Computed values

| Formula | System | Functional | Remark | Mean length of the bonds involved in the stretch [Å] |
|---|---|---|---|---|
| OH-terminated amorphous SiO2 (4.1 OH nm⁻²) | band of the antisymmetric N-C stretch of CH2 bonded to C and N (mixed with the rock of CH3 bonded to C; rock of CH2 bonded to C and N; one mode per cell) at the reacting site after the step O-H* + SiMe3(NEt2) → O-SiMe2(NEt2)* + CH4, cell area 1.5 nm² | PBEsol | one small patch, and a learned potential made the glass; the product may have lower forms | 1.484 |